Calculated properties

monoclinic Pd$_{8}$PtAs$_{2}$(110) surface (C2/m), d$_{slab}$ = 3.8 Å by r²SCAN+SOC (remark: doubtful: it includes the strain energy of another functional's geometry) => surface energy 1.3 J/m2
BaMg2S3 (Immm), (010) surface, 12.9 Å film by HSE06 => surface energy 0.4 J/m2
orthorhombic SnGa$_{2}$AuSr(010) surface (Imm2), d$_{slab}$ = 9.3 Å by PET-MAD-S 1.6 (machine-learned potential) => surface energy 0.7 J/m2
PbSbO2I (Cmcm), (100) surface, 8.6 Å film by LDA (remark: doubtful: it includes the strain energy of another functional's geometry) => surface energy 0.6 J/m2
tetragonal NbTiGe(100) surface (I4/mmm), d$_{slab}$ = 11.2 Å by vdW-DF2 (remark: doubtful: it includes the strain energy of another functional's geometry) => surface energy 1.7 J/m2
orthorhombic PtHfGe(001) surface (Pnma), d$_{slab}$ = 11.5 Å by PBEsol => surface energy 2.3 J/m2
orthorhombic NbTi$_{2}$Si$_{6}$(001) surface (C222), d$_{slab}$ = 13.1 Å by HSE06 (remark: doubtful: it includes the strain energy of another functional's geometry) => surface energy 2.3 J/m2
monoclinic Pb$_{3}$S$_{2}$Se(010) surface (P2$_{1}$/m), d$_{slab}$ = 8.4 Å by r2SCAN => surface energy 0.3 J/m2